hcp Co [P6<sub>3</sub>/mmc, #194], Mo<sub>Co</sub> defect
functional: DFT (PBEsol)
local magnetic moment on the solute atom: -0.5 Bohr magnetons
defect-induced change in total magnetic moment: -5.8 Bohr magnetons